Computed values

At the DFT-HSE06 level, substitutional Cd on the Ga site neighboring substitutional F on the N site in GaN (charge 0, spin 1/2, about C1 symmetry, nucleus: Cd with 3 N at 2.15 to 2.18 Å and 1 F at 2.36 Å, part of the defect, 3.13 Å from the atom with the most spin) (remark: this charge is never the stable one; the isotropic part lacks core polarization) shows an A_iso(¹¹¹Cd) of -601 MHz and an anisotropic ¹¹¹Cd hyperfine coupling constant b (A∥ = a + 2b) of -35.8 MHz.